Calculated properties

Calculations on the reaction Ti(N(CH3)2)3(Cp)* → Ti(N(CH3)2)2(Cp)* + N(CH3)2* on Si-terminated C54-TiSi2(111) precovered with 8.8 Si per nm² (1.82 nm² cell) with RPBE//rev-vdW-DF2 (remark: the surface itself rearranges; the search may have missed a lower arrangement of the layer) yield a transition-state energy referenced to the vapour-phase reactant of 1.00 eV and a ΔEa,app (covered − clean), with gas-phase reference states of -0.12 eV.
Calculations on Sc on Al's site in NbAl3 (I4/mmm) (the lowest of the inequivalent sites) with PBEsol on r²SCAN geometries (remark: not checked against measurements) yield a solution energy of Sc relative to bulk Sc and bulk Al of 0.55 eV.
With HSE06, we obtain for a bismuth-on-barium substitution (BiBa) in rhombohedral BaTiO₃ (R3m) a ZPL for capture of a valence-band hole (initial charge state 0) of 3.37 eV, a lattice relaxation energy for hole capture by the 0 charge state of 0.91 eV, a mean energy of the phonons coupled to hole capture by a centre of charge 0 of 83 meV, a lower bound on the Huang–Rhys factor S for hole capture in charge state 0 of 10.9, a classical hole capture barrier from the configuration coordinate diagram (initial charge 0) of 1.68 eV and an emission maximum assuming radiative hole capture by a center of charge 0 of 2.47 eV.
Calculations on an indium-on-nitrogen substitution (InN) in TiTaN₂ (I4₁/amd) (an ordered alloy) with PBEsol on r²SCAN geometries (remark: not checked against measurements) yield an E_sol(In) vs. bulk In and N₂ of 10.97 eV.
With rev-vdW-DF2, we obtain for atomic S on the W(100) surface (1.2 S atoms/nm², most stable site) a h_S above the clean-surface top atomic plane of 1.44 Å, a distance from the sulfur atom to its nearest tungsten neighbor of 2.52 Å and a q_Bader(S) of -0.92 e.
With LDA, we obtain for a rutile-type TiO₂–ZrO₂ superlattice with (101) interfaces (2 and 2 cation planes in turn, stress-free, space group P21/c, the ideal rutile cell's axes, single domain at 0 K and fixed strain) (remark: the same calculation in r2SCAN+rVV10 missed its lab check; undoped rutile TiO2 comes out much too soft) an average static dielectric constant of 74.0, an out-of-plane εs of 58.9, a static k-value in the a direction of 56.4, a static εr along b of 98.1 and a static permittivity εc of 67.4.
With HSE06, we obtain for a beryllium-on-gallium substitution next to a selenium-on-arsenic substitution (BeGa–SeAs) in zinc-blende GaAs (F4̄3m) (in its lowest form at each charge) a formation energy change ΔE_form of the defect in charge state 0 for a -1.5% hydrostatic change in cell volume of -75 meV, a formation energy change ΔE_form of the defect in charge state 0 for a +1.5% hydrostatic change in cell volume of 71 meV, a formation energy shift for q = 0 under -2% in-plane biaxial strain on (001), energetically preferred orientation of -121 meV, a formation energy shift for q = 0 under +2% in-plane biaxial strain on (001), energetically preferred orientation of 103 meV, a change in defect formation energy at -1% strain under uniaxial stress along [110] for charge state 0, most favorable orientation of -29 meV and a change in defect formation energy at +1% strain under uniaxial stress along [110] for charge state 0, most favorable orientation of 26 meV.
Calculations on a lanthanum-on-hafnium substitution next to a lanthanum-on-hafnium substitution (LaHf–LaHf) in ferroelectric orthorhombic HfO₂ (charge -1, spin 1/2, about C1 symmetry, nucleus: O with 3 Hf at 2.07 to 2.14 Å, 2.68 Å from the atom with the most spin) with DD-PBE0 on HSE06 geometries (remark: this charge is never the stable one; the defect's images may have set the spin's place; the electron may be partly the host's own) yield a ¹⁷O A_iso of -5.25 MHz, a ¹⁷O dipolar hyperfine coupling T (A∥ = a_iso + 2T) of -6.09 MHz, a CQ(¹⁷O) of 1.21 MHz and an atomic spin population (Voronoi partitioning) of 0.034 electrons.
Calculations on an O atom (neighbours Ga at 1.92 Å (which has 4 O), Ga at 1.93 Å (4 O), Zn at 2.08 Å (4 O), Ga at 2.18 Å (5 O)) in amorphous Ga-Zn oxide (Ga:Zn = 1:1) (defect-free, quenched sample 3, 1 eV broadening, energy scale calibrated to ZnO's measured peak) with LAK with a full core hole on r²SCAN geometries (remark: such values missed their lab check; a learned potential made the glass) yield an O K-edge absorption onset at a cross section of 0.25 Mb of 533.19 eV, a centre of gravity of the oxygen K-edge X-ray absorption spectrum over 528–548 eV of 538.20 eV, an E_peak (O K-edge XAS, peak 1 of 2) of 535.0 eV and an O K-edge absorption peak energy (2nd of 2 peaks) of 537.2 eV.
Calculations on a titanium-on-hafnium substitution (TiHf) in zircon-type HfSiO₄ (net spin 1 μB at charge +1 and 0 μB at charge 0) with HISS (remark: such values missed their lab check) yield an Eem for electron capture at q = +1 (vertical, if radiative) of 5.86 eV and a vertical valence-band-to-defect transition energy, initial charge +1 of 2.35 eV.
Calculations on gaseous CH2FI (name: fluoroiodomethane) with binary-encounter-Bethe (BEB) theory on G0W0 levels//ωB97X-D3(BJ) (remark: not checked against measurements) yield a 100 eV total electron ionisation (EI) cross-section of 8.52 Å², a 200 eV total electron ionisation (EI) cross-section of 6.70 Å², a 500 eV total electron ionisation (EI) cross-section of 3.93 Å² and a 1000 eV total electron ionisation (EI) cross-section of 2.39 Å².
Calculations on thermal ALD of iridium films on Ir(111) from Ir(CH₂CHCH₂)(CO)₃, with N₂H₄ as the second reactant (doses: 10 Pa for 2 s then 100 Pa for 10 s, with 5 s purges) with a mean-field microkinetic model on optB88-vdW//rev-vdW-DF2 (worse than guessing on published processes) (remark: this model missed its lab check; the model has no sink for the precursor's carbon, so any that stays limits growth; unlimited, CVD-like growth from an endless supply of gas, with solid C favoured; not yet steady) yield a net growth per cycle of iridium at a deposition temperature of 100 °C of 1.9 atoms/nm².
Calculations on V on Hf's site in amorphous Hf41Si11N48 (mean over sites) with RPBE on r²SCAN geometries (remark: not checked against measurements; a learned potential made the glass; sites were chosen for an easy hop of the host's atom) yield a ΔE‡ for the hop into a neighboring Hf vacancy of 0.93 eV.
With PBEsol on HSE06+D3(BJ) geometries, we obtain for a Se vacancy with added 2 H (charge 0; 2.0 Å into the monolayer WSe2 from the interface; nearest its centre are H at 0.9 Å, H at 1.0 Å and W at 2.3 Å) in a stack of a-HfO₂/1L-WSe₂ heterostructure (remark: atoms' shifts narrowly missed their lab check; one small model of the interface) a defect-induced initial-state ΔEB(Se 3d) for one atom at a distance of 3.4 Å from the defect center of 0.05 eV, a defect-induced initial-state ΔEB(Hf 4f) for one atom at a distance of 3.9 Å from the defect center of -0.01 eV, a defect-induced initial-state ΔEB(O 1s) for one atom at a distance of 3.9 Å from the defect center of 0.07 eV, a defect-induced initial-state ΔEB(O 1s) for one atom at a distance of 4.0 Å from the defect center of 0.04 eV, a defect-induced W 4f core-level binding energy shift (initial-state approximation, mean of 2 atoms at 4.0 Å from the defect centre) of -0.02 eV and a defect-induced initial-state ΔEB(W 4f) for one atom at a distance of 4.1 Å from the defect center of 0.01 eV.
With rev-vdW-DF2//r²SCAN+rVV10, we obtain for the ligand transfer F* + SiCl3(CH3) → Cl* + SiFCl2(CH3), which hands Cl to a top Hf atom (originally bonded to 6 F) on (100) facet of HfF₄ (1.52 nm² cell) (remark: not checked against measurements) an adsorption energy E_ads prior to reaction, with negative values for exothermic adsorption of -0.54 eV, a reaction energy from the separated reactants to the separated products of -0.22 eV, a reaction energy with products still adsorbed, relative to the separated reactants of -0.52 eV and an E_des(product) of 0.30 eV.
With PBEsol, we obtain for a lone zirconium adatom on a hexagonal BN monolayer (remark: the same calculation in r2SCAN+rVV10 missed its lab check on barriers; a closer site of lower spin may have been missed) a hopping barrier along the easiest diffusion direction of 0.339 eV.
With r²SCAN+rVV10, we obtain for I-doped 2H-MoS₂ (P63/mmc, 6.25% of S sites substituted, 2.3×10²¹ cm⁻³) (bulk layered crystal, periodic array of neutral dopants, at the undoped r2SCAN+rVV10 lattice, site symmetry 3m) (remark: not checked against measurements) a ⟨dNN⟩ around I of 2.781 Å, a shift of I away from its nominal lattice site of 0.39 Å and an average bond length of the replaced host atom before doping of 2.405 Å.
Calculations on an O atom (bonded to 4 In; 2.49 Å from the defect) at interstitial H (charge -1; as a hydroxyl; nearest metals In at 2.5 Å, In at 2.6 Å, In at 2.7 Å, In at 2.9 Å and In at 3.0 Å) in a-In₂O₃ with r²SCAN (remark: not checked against measurements; a learned potential made the glass; it may ionize in a larger cell; metals trap two of the electrons, and in HSE06 such forms are almost never as stable as charge +1; without the cell's charged background, about 0.2 eV higher per unit of positive charge; with the core hole its sign may differ) yield an O 1s binding energy shift in the initial-state approximation, relative to the O mean in the pristine film of 0.06 eV and an O 1s BE shift (initial state only, same atom, defective minus pristine) of 0.11 eV.
Calculations on an O atom (bonded to 2 Ga and 1 Zn; 3.83 Å from the defect) at an O vacancy (charge 0; the missing O was bonded to 3 Ga; nearest metals Ga at 1.5 Å, Ga at 1.5 Å, Ga at 2.0 Å, Ga at 3.2 Å and Zn at 3.3 Å) in amorphous Ga-Zn mixed oxide with a molar Ga-to-Zn ratio of 5:1 with r²SCAN (remark: such values missed their lab check; a learned potential made the glass; the sign means little, as η is near 1) yield a ¹⁷O quadrupole coupling C_Q (eQV_zz/h) of -5.47 MHz and a η (EFG) of 1.
Calculations on a gallium-on-aluminum substitution next to an yttrium-on-aluminum substitution (GaAl–YAl) in sapphire (Al₂O₃) (charge -2) with r²SCAN (remark: such values missed their lab check, which had only other elements) yield a ΔEB(Al 2p) relative to the perfect crystal (initial state, mean of 3 atoms 2.9 Å from the defect centre) of -0.95 eV and a ΔEB(Al 2p) relative to the perfect crystal (initial state, mean of 3 atoms 3.1 Å from the defect centre) of -1.13 eV.
Calculations on a Zn atom (neighbours O at 2.00, 2.02 and 2.08 Å; H at 1.62 Å; nearest metal Zn at 2.68 Å; 1.62 Å from the defect) at an O vacancy with one H 3.0 Å away (charge -1; as H on metal; the missing O was bonded to 1 In and 3 Zn; the metals nearest to the vacant site are Zn at 1.4 Å, Zn at 1.5 Å, In at 2.1 Å, Zn at 2.5 Å and Zn at 3.2 Å) in amorphous In-Zn mixed oxide with a molar In-to-Zn ratio of 1:3 with r²SCAN ΔSCF (remark: not checked against measurements; a learned potential made the glass; it may ionize in a larger cell; metals trap two of the electrons, and in HSE06 such forms are almost never as stable as charge +1; without the cell's charged background, about 0.2 eV higher per unit of positive charge) yield a Zn 2p core-level shift (CLS) from the mean Zn binding energy in the pristine film of 0.35 eV.
Calculations on the oxygen vacancy with an added fluorine atom near the interface of orthorhombic Hf₀.₅Zr₀.₅O₂(100) deposited on amorphous SiO₂ (0.3 Å into the orthorhombic Hf0.5Zr0.5O2 from interface 2) with r²SCAN (remark: one site in one model; the defect moves or rebonds away from this site; includes a wider rearrangement of the stack; not checked against measurements) yield a binding energy (positive if bound) relative to interstitial F 5.9 Å into the amorphous SiO2 (Fermi level at the VBM of orthorhombic Hf0.5Zr0.5O2) of 2.25 eV, a binding energy (positive if bound) relative to interstitial F 5.9 Å into the amorphous SiO2 (Fermi level at mid-gap of orthorhombic Hf0.5Zr0.5O2) of 2.25 eV and a binding energy (positive if bound) relative to interstitial F 5.9 Å into the amorphous SiO2 (Fermi level at the CBM of orthorhombic Hf0.5Zr0.5O2) of -0.57 eV.
With transition-state theory on HSE06-D3(BJ)//r²SCAN+rVV10, we obtain for the etch step (*N)2(*NH)SiCl + HF(g) → (*N)2SiClF···*NH2 (HF adding across the Si-N back bond (to *NH)) on β-Si3N4(0001) with 6.0 NH2 and 6.0 NH per nm² (1.50 nm² cell) (remark: r2SCAN+rVV10 missed its lab check on barriers; a higher saddle may lie on the way) a log10(k/s⁻¹) for barrier crossing from the adsorbed state at 25 °C of -17.2, a log10(k/s⁻¹) for barrier crossing from the adsorbed state at 250 °C of -4.5 and a log10(k/s⁻¹) for barrier crossing from the adsorbed state at 600 °C of 2.3.
With harmonic transition-state theory on r²SCAN+rVV10//rev-vdW-DF2, we obtain for the conversion of Ru(chd)(CO)₃* to co-adsorbed Ru(cyclo[CH₂CHCHCHCHCH])(CO)₃* and H* on Ru(101̄5) covered beforehand with 5.9 CO per nm² (1.69 nm² cell, chd: 1,3-cyclohexadiene) (remark: the same calculation in rev-vdW-DF2 missed its lab check on clean surfaces' barriers; the barrier may be far too high, as the path may not begin at the reactant's lowest pose) a base-10 logarithm of the forward reaction rate constant in s⁻¹ at 200 °C of -1.1, a base-10 logarithm of the forward reaction rate constant in s⁻¹ at 300 °C of 1.5 and a base-10 logarithm of the forward reaction rate constant in s⁻¹ at 400 °C of 3.3.
With LAK on r²SCAN geometries, we obtain for an O atom (bonded to 1 In, 1 Ga and 2 Zn; to 1 In, 1 Ga and 1 Zn without the defect; 3.36 Å from the defect) at interstitial H (charge -1; as H on metal; nearest metals Zn at 1.7 Å, Ga at 1.9 Å, Ga at 2.8 Å, In at 2.8 Å and Zn at 2.9 Å) in amorphous 1:3:6 indium-gallium-zinc oxide (remark: such values missed their lab check; a learned potential made the glass; usually not the lowest form at this charge) a ¹⁷O quadrupole coupling C_Q (eQV_zz/h) of 3.02 MHz.
With HSE06 on r²SCAN geometries, we obtain for an In atom (neighbours O at 2.05, 2.14, 2.20 and 2.42 Å; H at 1.74 Å; nearest metal Ga at 3.24 Å; 1.74 Å from the defect) at an O vacancy with one H 2.1 Å away (charge -1; as H on metal; the missing O was bonded to 2 In and 1 Ga; the metals nearest to the vacant site are Ga at 1.6 Å, In at 2.0 Å, In at 2.2 Å, In at 3.7 Å and Ga at 3.7 Å) in amorphous In-Ga mixed oxide with a molar In-to-Ga ratio of 1:1 (remark: such values missed their lab check, which had only other elements; a learned potential made the glass; it may ionize in a larger cell; metals trap two of the electrons, and in HSE06 such forms are almost never as stable as charge +1) a quadrupole coupling constant C_Q of ¹¹⁵In of -451 MHz and a η (EFG) of 0.27.
With optB86b-vdW on r²SCAN geometries, we obtain for Re on Al's site in NiAl (Pm-3m) (remark: not checked against measurements) a solution energy of Re relative to bulk Re and bulk Al of 2.63 eV.
With r²SCAN on r²SCAN+rVV10 geometries, we obtain for an Al atom (in C2H6Al; bonded to 2 C, and to O of the surface) of the adsorbed product of the step O-H* + AlMe3 → O-AlMe2* + CH4 on Si₀.₅Ge₀.₅(100) with OH and H coadsorbed at the Si and Ge sites, respectively, of every dimer, on alternate sides of the row (coverage 0.82 per nm²) (remark: one random arrangement of the alloy; the product may have lower forms) an atoms-in-molecules (AIM) charge on Al in the ground state of 2.30 e, an atoms-in-molecules (AIM) charge on Al with the core vacancy present and its charge counted of 2.39 e and a number of electrons gained by the adsorbate on core-hole formation from Bader analysis, which overestimates the charge transfer of 0.33.
Calculations on a substitutional nitrogen dopant next to a substitutional silicon dopant (NGe–SiGe) in α-Ge (in its lowest form at each charge) with HSE06 yield a ΔEf (q = -1, EF = E_VBM) at a hydrostatic volume change ΔV/V0 = -1.5% of -175 meV, a ΔEf (q = -1, EF = E_VBM) at a hydrostatic volume change ΔV/V0 = +1.5% of 162 meV, a ΔEf at -2% biaxial strain in the (001) plane, lowest-energy defect orientation, q = -1, EF = E_VBM of -476 meV, a ΔEf at +2% biaxial strain in the (001) plane, lowest-energy defect orientation, q = -1, EF = E_VBM of 32 meV, a formation enthalpy change of the defect in charge state -1 with uniaxial loading along [110] to -1% strain, preferred orientation, Fermi energy at the valence-band edge of -215 meV and a formation enthalpy change of the defect in charge state -1 with uniaxial loading along [110] to +1% strain, preferred orientation, Fermi energy at the valence-band edge of -59 meV.
Calculations on oxygen-vacancy–hydrogen complex near the interface of an amorphous HfO₂ film on amorphous In₃GaZn₂O₈ (0.1 Å into the amorphous HfO2 from interface 1) with r²SCAN (remark: one site in one model; the defect moves or rebonds away from this site; a lower structure may be missing; the passivant doesn't stay bonded at the defect; includes a wider rearrangement of the stack; not checked against measurements) yield an energy to release H to an interstitial site 5.6 Å into amorphous HfO₂, Fermi level at the VBM of amorphous In₃GaZn₂O₈ of 0.57 eV and an E_bind (> 0 if bound) relative to interstitial H 5.6 Å into amorphous HfO₂, EF at CBM (a-In₃GaZn₂O₈) of 0.57 eV.
Calculations on vacancy-assisted palladium migration in HfN (Fm3̄m) (on N's site, paired with a vacancy of N) with optB86b-vdW on r²SCAN geometries (remark: the same calculation in r2SCAN missed its lab check) yield an activation energy of diffusion at a fixed vacancy concentration of 3.31 eV.
With HSE06 ΔSCF on r²SCAN geometries, we obtain for an In atom (with a share of the trapped electrons; neighbours O at 2.13, 2.17 and 2.35 Å; nearest metal Zn at 2.64 Å; 2.64 Å from the defect) at interstitial H (charge -1; as a hydroxyl; nearest metals Zn at 2.2 Å, Zn at 2.3 Å, Zn at 2.4 Å, Zn at 2.4 Å and Zn at 2.5 Å) in amorphous In-Zn oxide (In:Zn = 1:5) (remark: not checked against measurements; a learned potential made the glass; metals trap two of the electrons, and in HSE06 such forms are almost never as stable as charge +1; includes a lasting rearrangement of the glass; without the cell's charged background, about 0.2 eV higher per unit of positive charge) an In 3d core-level shift (CLS) from the mean In binding energy in the pristine film of 0.11 eV.